Calculated properties

* vacancy on an O site in a stack of m-HfO<sub>2</sub>(010) with Mo(110) electrodes on both sides, 9.1 Å from the electrode's outer plane at interface 2, in the monoclinic HfO2, at a site bonded to 4 Hf, 9.4×10¹³ per cm²: r²SCAN (remark: one site in one model; not checked against measurements) defect formation energy for electrons exchanged with the electrode Fermi level, with respect to O<sub>2</sub> molecules 6.76 eV, reaction energy for O scavenging from this site by the electrode, interstitial incorporation in its interior (negative = exothermic) 5.99 eV, E(O moved to nearer interface) − E(O at this site) 1.84 eV
* substitutional Cl_O in the TiN(001)-electrode/a-HfO<sub>2</sub>/TiN(001)-electrode stack, 2.4 Å from the electrode's outer plane at interface 1, at a site bonded to 2 Hf + 1 Ti, 8.6×10¹³ per cm²: LAK (remark: one site in one model; includes a wider rearrangement of the stack; not checked against measurements) E<sub>form</sub> (E<sub>F</sub> = electrode Fermi level, μ referenced to molecular Cl<sub>2</sub> and O<sub>2</sub>) 5.16 eV
* Nb substituting for Hf in a stack of a-HfO<sub>2</sub> and a-SiO<sub>2</sub> between TiN(001) electrodes, with 1.7 extra O per nm², 2.6 Å from the electrode's outer plane at interface 1 (with the amorphous HfO2), at a site bonded to 1 N + 6 O, 8.6×10¹³ per cm²: GGA-PBEsol (remark: one site in one model; not checked against measurements) formation energy at the electrode's Fermi level (against bcc Nb and hcp Hf) 2.78 eV